Simulation summary

Calculations on PbCd4Se5 in Imm2 (-4.5% uniaxial strain along [001], other dimensions held) with r2SCAN yield an electron effective mass of 0.56 electron masses.
With revTPSS, we obtain for palmierite-type Ba$_3$Nb$_2$O$_8$ in R$\bar{3}$m (+1% (0001) biaxial strain, out-of-plane dimension fixed) an electron effective mass of 0.43 electron masses.
Calculations on tetragonal Ba1 Cu1 F1 Se1 in P4/nmm with TASK yield an electron effective mass of 0.40 electron masses.
Calculations on Mg2CdHgTe4 in I-4 (+1.5% biaxial strain in the (001) plane) with WC yield an electron effective mass of 0.10 electron masses.
With LDA, we obtain for LiAlS2 in R3m an electron effective mass of 0.37 electron masses.
Calculations on Rb2KNF6 in Fm-3m with r2SCAN yield an electron effective mass of 1.98 electron masses.
Calculations on orthorhombic Bi1 Li6 O8 Ta1 in Fmm2 (-3% uniaxial deformation along [010], cell otherwise fixed) with PBEsol yield an electron effective mass of 1.01 electron masses.
Calculations on monoclinic In2 S2 Se3 in Cm with r2SCAN (remark: doubtful) yield an electron effective mass of 0.26 electron masses.
With HLE17, we obtain for tetragonal Co1 Ir1 Nb2 Si2 in P$\bar{4}$m2 (remark: doubtful) an electron effective mass of 0.18 electron masses.
Calculations on cubic Mg1 Mo5 Se8 in F$\bar{4}$3m with HSE06 (remark: doubtful) yield an electron effective mass of 0.71 electron masses.
Calculations on thiourea (CH$_4$N$_2$S) in Pnma ([001] axis strained uniaxially by +1.2%) with HSE06+D3 yield an electron effective mass of 1.32 electron masses.
With r2SCAN, we obtain for rhombohedral O12 Sc6 W1 in R$\bar{3}$ (pressure: 3 GPa) (remark: doubtful) an electron effective mass of 4.58 electron masses.
With r2SCAN, we obtain for RaSrSTe in Cm an electron effective mass of 0.42 electron masses.
With r2SCAN, we obtain for rhombohedral La2 O6 Pb1 Ti1 in R3 an electron effective mass of 3.57 electron masses.
Calculations on Lu2S3 in Pnma (+1% uniaxial strain along [001]) with r2SCAN yield an electron effective mass of 0.44 electron masses.
With PBEsol, we obtain for Zn4S2SeTe in I-42m an electron effective mass of 0.13 electron masses.